| compound | system | functional | remark | tilt of the tails from the surface normal [degrees] |
|---|---|---|---|---|
| clean Ni(111) single-crystal surface | ordered monolayer of the thiol C6H6S (R-SH → RS* + ½ H2, R = phenyl), 1-molecule cell, 3.21 molecules/nm² | rev-vdW-DF2 | this kind of calculation missed its lab check; such tilts were far too large; a ring has leant over, and binds through its carbons | 67 |
| clean Pt(111) single-crystal surface | ordered monolayer of the carboxylic acid C7H5F9O2 (R-COOH → RCOO* + ½ H2, R = 1H,1H,2H,2H-perfluorohexyl), 1-molecule cell, 3 molecules/nm² | rev-vdW-DF2 | this kind of calculation missed its lab check; such tilts were far too large | 52 |